Computed values

amorphous InGaZnO_x (In/Ga/Zn molar ratio 3/1/1), O atom (bonded to 1 In, 1 Ga and 2 Zn; 2.92 Å from the defect) at interstitial H (charge -1; as H on metal; nearest metals In at 1.9 Å, In at 2.2 Å, Ga at 2.8 Å, Zn at 2.9 Å and In at 2.9 Å) / r2SCAN (remark: such values missed their lab check; a learned potential made the glass; usually not the lowest form at this charge) / ¹⁷O quadrupolar coupling constant C_Q: -3.08 MHz / η (EFG): 0.57
amorphous In-Zn oxide (In:Zn = 2:1), O atom (bonded to 3 In and 1 Zn; 3.34 Å from the defect) at an O vacancy (charge 0; the missing O was bonded to 3 In; nearest metals In at 1.9 Å, In at 2.0 Å, In at 2.5 Å, Zn at 3.0 Å and Zn at 3.1 Å) / r2SCAN (remark: such values missed their lab check; a learned potential made the glass) / ¹⁷O quadrupolar coupling constant C_Q: 3.41 MHz / η (EFG): 0.59
amorphous In-Ga oxide (In:Ga = 1:2), O atom (bonded to 1 In and 3 Ga; to 1 In and 2 Ga without the defect; 3.28 Å from the defect) at an O vacancy holding two H (charge +2; as one H on metal and a hydroxyl; the missing O was bonded to 2 In and 1 Ga; nearest metals Ga at 1.9 Å, In at 2.3 Å, In at 2.4 Å, In at 3.4 Å and Ga at 3.5 Å) / LAK on r2SCAN geometries (remark: such values missed their lab check; a learned potential made the glass; includes a lasting rearrangement of the glass) / ¹⁷O quadrupolar coupling constant C_Q: 3.92 MHz
amorphous Ga-Zn oxide (Ga:Zn = 5:1), O atom (bonded to 2 Ga and 1 Zn at 1.84 to 2.02 Å), defect-free, quenched sample 8 / r2SCAN (remark: such values missed their lab check; a learned potential made the glass) / ¹⁷O quadrupolar coupling constant C_Q: 4.94 MHz / η (EFG): 0.58
a-InZnO (In:Zn = 1:1), O atom (bonded to 3 In and 1 Zn at 1.98 to 2.45 Å), sample 5, generated by quenching, no defect introduced / r2SCAN (remark: such values missed their lab check; a learned potential made the glass; the sign means little, as η is near 1) / ¹⁷O quadrupolar coupling constant C_Q: -2.15 MHz / η (EFG): 0.91
amorphous InGaZnO_x (In/Ga/Zn molar ratio 1/3/2), O atom (bonded to 1 In, 1 Ga and 1 Zn; 3.25 Å from the defect) at interstitial H (charge -1; as a hydroxyl; nearest metals Zn at 2.7 Å, Ga at 2.7 Å, Ga at 2.9 Å, In at 2.9 Å and Ga at 3.2 Å) / r2SCAN (remark: such values missed their lab check; a learned potential made the glass; metals trap two of the electrons, and in HSE06 such forms are almost never as stable as charge +1) / ¹⁷O quadrupolar coupling constant C_Q: 5.06 MHz / η (EFG): 0.40
a-Ga2O3, O atom (bonded to 3 Ga; 2.74 Å from the defect) at an O vacancy (charge +2; the missing O was bonded to 3 Ga; nearest metals Ga at 1.6 Å, Ga at 2.5 Å, Ga at 2.7 Å, Ga at 3.2 Å and Ga at 3.3 Å) / HSE06 on r2SCAN geometries (remark: such values missed their lab check; a learned potential made the glass) / ¹⁷O quadrupolar coupling constant C_Q: 2.64 MHz
amorphous InGaZnO_x (In/Ga/Zn molar ratio 1/1/4), O atom (bonded to 1 In, 1 Ga and 2 Zn at 1.87 to 2.52 Å), sample 6, generated by quenching, no defect introduced / HSE06 on r2SCAN geometries (remark: such values missed their lab check; a learned potential made the glass) / ¹⁷O quadrupolar coupling constant C_Q: 1.49 MHz
amorphous In-Ga oxide (In:Ga = 1:5), O atom (bonded to 3 Ga; 2.58 Å from the defect) at interstitial H (charge -1; as H on metal; nearest metals In at 1.8 Å, Ga at 2.5 Å, Ga at 2.7 Å, Ga at 2.9 Å and Ga at 3.0 Å) / HSE06 on r2SCAN geometries (remark: such values missed their lab check; a learned potential made the glass; usually not the lowest form at this charge) / ¹⁷O quadrupolar coupling constant C_Q: 6.59 MHz
amorphous InGaZnO_x (In/Ga/Zn molar ratio 10/1/1), O atom (neighbours In at 2.06 Å (which has 5 O), In at 2.09 Å (6 O), In at 2.09 Å (6 O); 2.95 Å from the defect) at an O vacancy (charge 0; the missing O was bonded to 4 In; nearest metals In at 1.7 Å, In at 2.0 Å, In at 2.5 Å, In at 2.9 Å and Zn at 3.7 Å) / HSE06 on r2SCAN geometries (remark: such values missed their lab check; a learned potential made the glass) / ¹⁷O quadrupolar coupling constant C_Q: 5.21 MHz / η (EFG): 0.71
a-GaZnO (Ga:Zn = 2:1), O atom (bonded to 1 Ga and 2 Zn; 2.41 Å from the defect) at an O vacancy (charge 0; the missing O was bonded to 2 Ga and 2 Zn; nearest metals Ga at 1.6 Å, Ga at 1.8 Å, Zn at 2.5 Å, Zn at 2.6 Å and Zn at 2.8 Å) / LAK on r2SCAN geometries (remark: such values missed their lab check; a learned potential made the glass) / ¹⁷O quadrupolar coupling constant C_Q: 5.27 MHz
amorphous InGaZnO_x (In/Ga/Zn molar ratio 1/1/2), O atom (bonded to 2 Ga and 1 Zn; 3.54 Å from the defect) at an O vacancy (charge +2; the missing O was bonded to 1 Ga and 3 Zn; nearest metals Zn at 2.1 Å, Zn at 2.3 Å, Ga at 2.9 Å, Zn at 2.9 Å and Zn at 3.4 Å) / HSE06 on r2SCAN geometries (remark: such values missed their lab check; a learned potential made the glass) / ¹⁷O quadrupolar coupling constant C_Q: 4.76 MHz